Calculated properties

| compound | space group | case | method | result |
|---|---|---|---|---|
| FeCo2Pt3Ni2 | P4mm, no. 99 | - | DFT-PBE | density of states within about 0.2 eV of the Fermi level 1.222 states/eV per atom; spin polarisation near the Fermi level -56.27 %; largest spin moment on one atom 2.764 μB |
| PdNiGeSi | Pmm2 | at 4.5 GPa | DFT-PBE | density of states within about 0.2 eV of the Fermi level 0.308 states/eV per atom; mean Fermi velocity 6.165 10⁵ m/s |